Computed values

At the DFT (r2SCAN) level, Cu₅Si₂S [P4₂/m, No. 84] shows a net magnetic moment of 0.00 μB/atom.
According to r2SCAN+rVV10, CoNiMgCuSe₄ [P6̄m2, No. 187] has a net magnetic moment of 0.00 μB/atom.